[r²SCAN on r²SCAN+rVV10 geometries] free-standing (010) slab of polar orthorhombic (Pca21) Hf0.5Zr0.5O2 with 6 cation layers, polar axis c, Hf and Zr in alternate planes, at -3% biaxial strain, bare (remark: not checked against measurements; it may have no barrier to the lower form; only metastable): E_surf (mean of both faces, relative to the equally strained crystal) = 1.92 J/m^2, energy above the unstrained bulk P21/c phase = 647.3 meV per cation, abs(E_vac(top face) − E_vac(bottom face)) = 0.02 eV